Computed values

crystal, symmetry, functional, result
Al2MgY, P4/mmm, r2SCAN, number of 4d electrons per yttrium atom in filled states 2.7; E_F-referenced center of mass of the occupied Y 4d partial DOS -1.83 eV; number of 3p electrons per aluminum atom in filled states 2.4; E_F-referenced center of mass of the occupied Al 3p partial DOS -2.34 eV
AgPd2B, R3m, r2SCAN, number of 4d electrons per palladium atom in filled states 9.2; E_F-referenced center of mass of the occupied Pd 4d partial DOS -3.79 eV; number of 4d electrons per silver atom in filled states 9.9; E_F-referenced center of mass of the occupied Ag 4d partial DOS -4.28 eV; number of 2p electrons per boron atom in filled states 2.3; E_F-referenced center of mass of the occupied B 2p partial DOS -5.06 eV
Al7Sc, Fm-3m, r2SCAN, number of 3d electrons per scandium atom in filled states 2.2; E_F-referenced center of mass of the occupied Sc 3d partial DOS -2.22 eV; number of 3p electrons per aluminum atom in filled states 2.1; E_F-referenced center of mass of the occupied Al 3p partial DOS -4.16 eV
GeTa(PO4)3, R3c, r2SCAN, number of 4s electrons per germanium atom in filled states 0.5; occupied Ge 4s band centre relative to the VBM -9.98 eV; number of 4p electrons per germanium atom in filled states 1.0; occupied Ge 4p band centre relative to the VBM -6.73 eV; number of 5d electrons per tantalum atom in filled states 2.3; occupied Ta 5d band centre relative to the VBM -4.80 eV
trigonal Mn3B7O13F boracite, -, r2SCAN+U, number of 3d electrons per manganese atom in filled states 5.2; occupied Mn 3d band centre relative to the VBM -2.31 eV; number of 2p electrons per boron atom in filled states 1.1; occupied B 2p band centre relative to the VBM -6.62 eV; number of 2p electrons per oxygen atom in filled states 5.0; occupied O 2p band centre relative to the VBM -4.39 eV
NH4ZnBP2O8, P-1, r2SCAN, number of 2p electrons per boron atom in filled states 1.1; occupied B 2p band centre relative to the VBM -6.76 eV; number of 3p electrons per phosphorus atom in filled states 1.1; occupied P 3p band centre relative to the VBM -5.34 eV; number of 2p electrons per oxygen atom in filled states 5.1; occupied O 2p band centre relative to the VBM -2.95 eV
ScNbSnC, P63mc, r2SCAN, number of 5p electrons per tin atom in filled states 2.8; E_F-referenced center of mass of the occupied Sn 5p partial DOS -3.34 eV; number of 2p electrons per carbon atom in filled states 3.3; E_F-referenced center of mass of the occupied C 2p partial DOS -3.66 eV
C12H14N2O4Zn, P-1, r2SCAN+rVV10, number of 2p electrons per carbon atom in filled states 2.7; occupied C 2p band centre relative to the VBM -5.37 eV; number of 2p electrons per oxygen atom in filled states 4.7; occupied O 2p band centre relative to the VBM -4.56 eV